Calculated properties

amorphous InGaZnO<sub>4</sub>, In atom (bonded to 5 O; 3.70 Å from the defect) at an O vacancy (charge +2; the missing O was bonded to 1 In and 2 Zn; nearest metals In at 2.2 Å, Zn at 2.4 Å, Zn at 2.5 Å, Ga at 2.7 Å and Ga at 2.8 Å)
functional: r2SCAN
remark: such values missed their lab check, which had only other elements; a learned potential made the glass
quadrupole coupling C_Q of ¹¹⁵In: 199 MHz
field-gradient asymmetry η: 0.57